Computed values

gas-phase reaction [Ga(NHtBu)3]2 → 2 Ga(NHtBu)3
functional: a collision-limit estimate on ωB97M-V//PBE0-D3(BJ)
remark: not checked against measurements
log10 of the upper limit to the high-pressure-limit rate constant (s⁻¹) at 200 °C: 3.3
log10 of the upper limit to the high-pressure-limit rate constant (s⁻¹) at 300 °C: 6.6
log10 of the upper limit to the high-pressure-limit rate constant (s⁻¹) at 400 °C: 9.0